crystal; symmetry; functional; result
NaGaI₃Br; No. 14; r²SCAN+rVV10; "crystal density 4.07 g/cm^3; energy relative to competing phases 5 meV/atom; cohesive energy (E_coh) 2.63 eV/atom"
LaInSb₂; No. 129; r2SCAN; cell volume per atom 30.0 Å3/atom
Y₂Pd₆B; No. 225; PBEsol; formation energy per atom -0.85 eV/atom
Th3N4; R-3m; r²SCAN, of the electrons alone; "Δn 0.078; refraction index 2.846"